Calculated properties

crystal & space group & system & functional & remark & result \\
\hline
shandite-type Co3Pb2S2 & R-3m & Al substituting for Pb (8-fold site), 25% Al & r²SCAN & - & density of states N(E) averaged over approximately E$_{F}$ ± 0.4 eV 0.389 states/eV per atom; spin polarisation in the vicinity of the Fermi level -11.88 %; total spin magnetic moment of the cell 4.79 μ_B; largest single-site spin moment (m$_{max}$) 1.484 μ_B \\
ZrCuSi2 & P4/nmm & - & PBE & - & density of states N(E) averaged over approximately E$_{F}$ ± 0.4 eV 0.347 states/eV per atom \\
S4 V1 W1 & P-6m2 & neutral point defect Vac_S (next to 3 W), 24-site supercell & PBE+D3(BJ) & - & density of states N(E) averaged over approximately E$_{F}$ ± 0.4 eV 0.332 states/eV per atom; spin polarisation in the vicinity of the Fermi level -22.95 %; total spin magnetic moment of the cell 3.226 μ_B; largest single-site spin moment (m$_{max}$) 0.722 μ_B \\
RuTiSr$_{2}$O$_{6}$ & No. 123 & V$_{O}^{×}$ defect (next to 2 Ti), supercell of 30 atoms & BLYP & - & density of states N(E) averaged over approximately E$_{F}$ ± 0.4 eV 0.327 states/eV per atom \\
ScGeSbTe$_{4}$ & No. 160 & As$_{Te}$ defect (next to 3 Sc), 1/16 substitution & LDA & - & density of states N(E) averaged over approximately E$_{F}$ ± 0.4 eV 0.134 states/eV per atom \\
TaHfSe$_{2}$Te$_{2}$ & No. 6 & S$_{Se}$ defect (next to 2 Hf and 1 Ta), 1/8 substitution & LDA & - & density of states N(E) averaged over approximately E$_{F}$ ± 0.4 eV 0.451 states/eV per atom \\
Mo$_{3}$NbS$_{7}$Se & No. 156 & P$_{S}$ defect (site 6 of 7), 1/21 substitution & GFN1-xTB (tight binding) & doubtful: it relaxed to a cell whose proportions differ from the given one's by over 8% & density of states N(E) averaged over approximately E$_{F}$ ± 0.4 eV 0.361 states/eV per atom \\
nickel aluminum oxide & No. 70 & V$_{Ni}^{×}$ defect, supercell of 28 atoms & PBEsol & - & density of states N(E) averaged over approximately E$_{F}$ ± 0.4 eV 0.285 states/eV per atom; spin polarisation in the vicinity of the Fermi level -76.81 %; total spin magnetic moment of the cell 8 μ_B; largest single-site spin moment (m$_{max}$) 1.722 μ_B \\
Zr$_{4}$CN$_{3}$ & No. 12 & - & PBEsol & doubtful: the average over energy may be far from the value at the Fermi level itself, and can even change the other way & density of states N(E) averaged over approximately E$_{F}$ ± 0.4 eV 0.271 states/eV per atom \\
Ta2Sn2Se5S3 & - & sheet & rSCAN & - & density of states N(E) averaged over approximately E$_{F}$ ± 0.4 eV 0.329 states/eV per atom \\
WHfCN & No. 156 & - & r²SCAN & - & density of states N(E) averaged over approximately E$_{F}$ ± 0.4 eV 0.365 states/eV per atom \\
CsBi2 & Fd-3m & Cd substituting for Bi, 1 in 16 & LDA & - & density of states N(E) averaged over approximately E$_{F}$ ± 0.4 eV 0.438 states/eV per atom \\